Computed values

compound  space group  functional  remark  energy of mixing from Cu2ZnGeS4 and Cu2ZnSiS4 in the I-4 structure [meV/atom]
ordered Cu2ZnSi0.5Ge0.5S4  C2, #5  hybrid DFT (HSE06)  doubtful: it includes the strain energy of another functional's geometry  1.432